compound & symmetry & functional & E$_{form}$ [eV/atom] \\
\hline
Ni5Pt3 & P2/m & r2SCAN meta-GGA & -0.1 \\
Sr4Cu(AsO4)3 & I-42d & r2SCAN meta-GGA & -2.2 \\
monoclinic SrLaO & C2/m & r2SCAN+rVV10 & -2.0 \\
orthorhombic Fe$_{2}$CoSi$_{3}$ & Cmmm & r2SCAN meta-GGA & -0.3 \\